DFT results

## amorphous InGaZnO4 (a-InGaZnO4), O atom (bonded to 1 Ga and 2 Zn; 3.21 Å from the defect) at interstitial H (charge -1; as a hydroxyl; nearest metals Zn at 2.3 Å, Zn at 2.5 Å, Zn at 2.6 Å, In at 2.7 Å and Ga at 3.3 Å)
r²SCAN results
remark: not checked against measurements; a learned potential made the glass; it may ionize in a larger cell; metals trap two of the electrons, and in HSE06 such forms are almost never as stable as charge +1; without the cell's charged background, about 0.2 eV higher per unit of positive charge; with the core hole its sign may differ
initial-state O 1s core-level binding energy shift relative to the O average in the defect-free film: 0.01 eV
defect-induced initial-state shift in the O 1s binding energy of the same atom: 0.19 eV

## water-induced Al–O bond scission in aqueous Al(OH)2(H2O)-OAl(OH)2(H2O) (a molecular model of Al2O3), hydrolysis in pure water, 3 additional explicit water molecules
r2SCAN-D4/SMD//B3LYP-D4 results
remark: this method missed its lab check; the metal has fewer neighbors than in many solids, so may react far more easily than its film; the metal may hold too few waters; ωB97M-V's barriers on metals are below measured ones; forms with a further bridge, which can be much lower, were left out
ΔG‡ at 25 °C (maximum rise in G from the reactants or any prior minimum): 32.6 kJ mol⁻¹
base-10 logarithm of the per-bond Eyring rate (s⁻¹) in neat water at 25 °C: 7.1

## Si-terminated NiSi2(111): SiCl2OC(CH3)(CHC(CH3)(O))* -> SiClOC(CH3)(CHC(CH3)(O))* + Cl*
rev-vdW-DF2 results
remark: this method missed its lab check
reaction barrier measured from the adsorbed reactant: 0.64 eV

## surface reaction CHNH2* → CNH2* + H* on the Ni-terminated δ-Ni2Si(100) surface (axes b < a < c)
rev-vdW-DF2 results
C-H bond length in the transition state (breaking bond): 1.64 angstrom
TS imaginary mode frequency with a frozen slab (absolute value): 617 cm^-1
total net Bader charge of the adsorbed species in the TS geometry: -0.14 e
zero-point vibrational energy correction to the forward reaction barrier: -0.17 eV

## HI on a distorted clean cubic TaN(100) surface, intact molecule, surface coverage 0.65 nm^-2
RPBE results
remark: the same calculation in r2SCAN+rVV10 missed its lab check; the program warned about an electronic state; the thin slab distorts; the surface is metastable, as it has a lower form; at best metastable, as a reacted form is lower in r2SCAN+rVV10
adsorption energy, negative when adsorption is favourable: -0.05 eV

## an isolated pair of neutral As and Lu atoms, lowest electronic state found, spin-unrestricted
scalar-relativistic r2SCAN results
N↑ − N↓ at 1.4 Å separation: 0.00
N↑ − N↓ at 1.8 Å separation: 0.00
N↑ − N↓ at 2 Å separation: 0.00
N↑ − N↓ at 2.2 Å separation: 0.00

## the reaction acac* + O* → CH3C(O)CHC(CH2)O* + OH* on Ru(10-11), acac: acetylacetonate
rev-vdW-DF2 results
C-H bond length in the transition state (breaking bond): 1.41 angstrom
H-O bond length in the transition state (forming bond): 1.35 angstrom
TS imaginary mode frequency with a frozen slab (absolute value): 1453 cm^-1
total net Bader charge of the adsorbed species in the TS geometry: -1.75 e
zero-point vibrational energy correction to the forward reaction barrier: -0.12 eV

## a-In–Ga–Zn–O with cation ratio In:Ga:Zn = 1:3:2, Zn atom (bonded to 4 O; 3.99 Å from the defect) at interstitial H (charge -1; as H on metal; nearest metals Zn at 1.6 Å, In at 2.1 Å, Ga at 2.4 Å, Ga at 3.1 Å and Ga at 3.2 Å)
r²SCAN results
remark: not checked against measurements; a learned potential made the glass; usually not the lowest form at this charge; includes a lasting rearrangement of the glass; without the cell's charged background, about 0.2 eV higher per unit of positive charge; with the core hole its sign may differ
initial-state Zn 1s core-level binding energy shift relative to the Zn average in the defect-free film: 0.18 eV
defect-induced initial-state shift in the Zn 1s binding energy of the same atom: 0.00 eV

## α-quartz SiO2, interstitial H complexed with substitutional Ga on the Si site (H_i–Ga_Si), charge +1, spin 1/2, about C1 symmetry, nucleus: O with 1 Si at 1.70 Å and 1 Ga at 1.91 Å, with the most spin
HSE06 results
remark: HSE06, which gave the structure, may spread the hole too far
isotropic ¹⁷O HFCC: -50.0 MHz
anisotropic part b of the ¹⁷O hyperfine interaction (A∥ = a_iso + 2b): -121 MHz
¹⁷O nuclear quadrupole coupling e²Qq/h: -12.5 MHz
asymmetry parameter of the electric-field-gradient (EFG) tensor: 0.68
spin density integrated over the atom's Voronoi cell: 0.801 electrons
site-projected net spin of s character (PAW sphere): 0.012 electrons

## neutral Ti atom interacting with a neutral I atom in vacuum, lowest state found, referenced to the free atoms
scalar-relativistic LDA results
remark: not checked against measurements
interatomic potential at 2 Å: -1.234 eV
interatomic potential at 2.2 Å: -3.237 eV
interatomic potential at 2.4 Å: -4.042 eV

## wurtzite GaN (space group P63mc), As on N's site next to P on N's site, charge +2, C1 symmetry, local vibrational mode: the 2nd highest of 2, in a phonon gap
r²SCAN results
remark: its lab check passed, but had no case like this
harmonic frequency ω: 448 cm^-1

## Ga at the Σ5 (210)[001] symmetric tilt grain boundary in fcc Al, one solute atom per 0.89 nm²
RPBE results
remark: the same calculation in r2SCAN missed its lab check
min E_seg vs. substitutional solute in bulk Al (E_seg < 0: segregation favored): -0.20 eV

## InAs (space group F-43m), intrinsic stacking fault on (111), under 2% compressive biaxial strain in the plane, repeated every 50 Å
r²SCAN results
remark: not checked against measurements; a shift away from the gap comes only from the repetition
calculated band-gap shrinkage: -0.003 eV
valence band edge shift with respect to the perfect crystal: 0.008 eV
ΔE_c relative to the perfect crystal (positive = higher in energy): 0.011 eV

## thermal ALD of TiAl on Al-terminated γ-TiAl(110) from Ti(N(CH3)2)4, then AlCl3, then H2, doses: 10 Pa for 2 s then 100 Pa for 10 s then 100 Pa for 10 s, with 5 s purges
a mean-field microkinetic model on optB88-vdW//rev-vdW-DF2 (worse than guessing on published processes) results
remark: this model missed its lab check; the model has no sink for the precursor's carbon, so any that stays limits growth; saturation is unsure, as dense layers rebuild the surface; no growth of TiAl, with solid TiC favoured; that may be false, as this functional puts deposition too far uphill
net growth per cycle (GPC) of Al at 100 °C: 0.00 atoms/nm²
net growth per cycle (GPC) of Ti at 100 °C: 0.00 atoms/nm²

## Al(Me-amd)(C2H5)2 on the Al/Co-terminated CoAl(110) surface, Me-amd: N,N'-dimethylacetamidinate
rev-vdW-DF2 results
ΔZPVE on adsorption: 0 eV
q_ads (Bader): -0.21 e
Δφ on adsorption at 1.6 nm² per adsorbate: -0.84 eV
highest harmonic wavenumber of the adsorbate: 3071 cm^-1

## Pca2_1 HfO2:(Y,Ge) with 12.5% Y and 6.25% Ge on the cation sublattice and 3.12% charge-compensating V_O on the O sublattice, 0 GPa, one Hf26Y4Ge2O62 quasirandom supercell, lowest of the unconstrained ferroelectric switching paths found, 32 formula units
r2SCAN+rVV10 results
volume per cation at the transition state: 33.75 Å^3
calculated band-gap energy (at the transition state): 4.06 eV

## five-coordinate site of α-AlF3(01-12), reaction Al* + 3 F* + 2 CH3SH(g) → Al vacancy + AlF(SCH3)2(g) + 2 HF(g) at a top Al atom (originally bonded to 5 F), in-plane supercell area: 1.92 nm2
RPBE//r2SCAN+rVV10 results
remark: r2SCAN+rVV10 missed its lab check on which materials etch
energy of the overall reaction per atom removed: 4.68 eV

## amorphous indium-zinc oxide (1:2 In:Zn), 12 O atoms (those within 4 Å of the defect) at an O vacancy holding one H (charge +1; as H on metal; the missing O was bonded to 1 In and 3 Zn; nearest metals Zn at 1.6 Å, Zn at 2.3 Å, In at 2.3 Å, Zn at 2.9 Å and Zn at 3.6 Å)
r²SCAN results
remark: not checked against measurements; a learned potential made the glass; includes a lasting rearrangement of the glass; without the cell's charged background, about 0.2 eV higher per unit of positive charge
site-averaged initial-state O 1s CLBE shift relative to the same sites without the defect: -0.08 eV

## gas-phase dissociative electron attachment e⁻ + MoO2Cl(OEt) → MoO2Cl + OEt⁻
PBE0-D3(BJ)//ωB97X-D3(BJ) results
remark: not checked against measurements
thermochemical threshold at 0 K: 2.61 eV

## tetragonal Ta2Si (space group I4/mcm, tetragonal), site-exchange disorder, long-range order parameter S = 0.74, with 1 fully ordered and 0 fully disordered
PBEsol results
typical Si–Si nearest-neighbor distance: 2.50 angstrom
typical shortest Si–Ta distance for each Si atom: 2.58 angstrom
typical Ta–Ta nearest-neighbor distance: 2.78 angstrom

## CHCHCCCH* fragmentation step giving CHCHC* + CHC* on a CoSi(100) slab with an Co/Si mixed termination
r2SCAN+rVV10//rev-vdW-DF2 results
remark: not checked against measurements; the slab's lower magnetic state isn't used
reaction energy at infinite separation of the adsorbed species: 0.73 eV

## gas-phase abstraction Ru(cymene)(tmm) + OH → Ru(cyclo[C(CH(CH2)(CH3))CHCHC(CH3)CHCH])(tmm) + H2O, cymene: p-cymene, tmm: trimethylenemethane
PW6B95-D3(BJ)//ωB97X-D3(BJ) results
remark: the same calculation in ωB97M-V missed its lab check on transition metals' reaction enthalpies
molar reaction enthalpy Δ_rH at T = 298 K: -66.4 kJ mol⁻¹

## F⁻-induced Si–N bond scission in Si(NH2)F2-N(SiH3)2 (a cluster representing silicon nitride) in water, 3 additional explicit water molecules, 1 M etchant, associative mechanism
LC-ωPBE-D3(BJ)/SMD//B3LYP-D4 results
remark: this method missed its lab check
Gibbs energy change ΔG for forming the prereaction complex from the separated reactants at 25 °C: 28.8 kJ mol⁻¹
G_rel of the 1st TS (forming Si–F bond, 25 °C, zero at separated reactants): 48.4 kJ mol⁻¹
ΔG for forming the first intermediate, an adduct, from the separate reactants at 25 °C: -6.1 kJ mol⁻¹
free energy of the second transition state (Si-O bond formation with 2 hydrogen transfers) with respect to the isolated reactants at 25 °C: 52.0 kJ mol⁻¹
ΔG(IM2) relative to isolated reactants (adduct, T = 25 °C): -33.8 kJ mol⁻¹
G_rel of the 3rd intermediate (adduct, T = 25 °C, zero at isolated reactants): 27.5 kJ mol⁻¹

## C1 (CaF2-type) CoSi2 with Mn substituted on Si sites at the Σ11 (113)[1-10] symmetric tilt grain boundary, one segregated atom for every 0.94 nm² of boundary
PBEsol results
remark: not checked against measurements; the fracture surfaces are metastable
ΔW_sep per solute atom (Rice-Wang), solute at the most stable site of either fracture surface, negative for embrittlement: -1.32 eV